crystal; symmetry; method; conduction-band density-of-states effective mass [m0]; electron effective density of states (Nc) at 300 K [cm^-3]; energy offset of the next same-spin conduction band [eV]; effective mass of holes [m0]; density of states effective mass of holes [m0]; effective valence band density of states (300 K) [cm^-3]
MnEuRbO3; Cmcm; r2SCAN+U; 12; 1e+21; 0.00; 7.2; 7.8; 5.5e+20